Calculated properties

When CuAu in Imma is calculated with r²SCAN, the ρλ product along the least favorable axis is 10.5 ×10⁻¹⁶ Ω m².